r2SCAN+U gives cubic MgFe2O4 [Fd-3m, No. 227] a 11 component of the elastic stiffness tensor in Voigt notation of 238 GPa, a 12 component of the elastic stiffness tensor in Voigt notation of 142 GPa and a 44 component of the elastic stiffness tensor in Voigt notation of 98.9 GPa.